We ran PBEsol on the Σ83 (119)[1-10] symmetric tilt grain boundary in rock-salt MgO (remark: not checked against measurements) and found that its grain boundary energy is 1.939 J/m². When the fcc Cu Σ25(710)[001] STGB is calculated with PBEsol (remark: the same calculation in r2SCAN missed its lab check; a lower structure may exist; may depend on the cell's size), the grain boundary energy is 0.874 J/m². When the symmetric Σ21 (4-21) [11-2] tilt boundary in FCC Ag is calculated with RPBE (remark: the same calculation in r2SCAN missed its lab check), the grain boundary energy is 0.396 J/m². We ran r2SCAN on the Σ77 (8-23)[11-2] symmetric tilt grain boundary in CsCl-type IrAl (remark: not checked against measurements) and found that its grain boundary energy is 1.596 J/m² and its excess volume per area is 0.54 Å. When the Σ9 (221)[1-10] symmetric tilt grain boundary in fcc Al is calculated with RPBE (remark: the same calculation in r2SCAN missed its lab check), the grain boundary energy is 0.450 J/m². We ran r2SCAN on the (11-23)[1-100] symmetric tilt grain boundary in hcp Zr (remark: this method missed its lab check; a lower structure may exist) and found that its grain boundary energy is 0.68 J/m² and its excess volume per area is 0.14 Å. We ran RPBE on a (31-42) twin boundary in hcp titanium (remark: the same calculation in r2SCAN missed its lab check; may depend on the cell's size; the boundary is a wide layer) and found that its grain boundary energy is 0.680 J/m². When the Σ3 ATGB with boundary planes (55-1) and (117) and tilt axis [1-10] in cubic rock-salt ZrN is calculated with RPBE (remark: not checked against measurements; a lower structure may exist), the grain boundary energy is 1.340 J/m².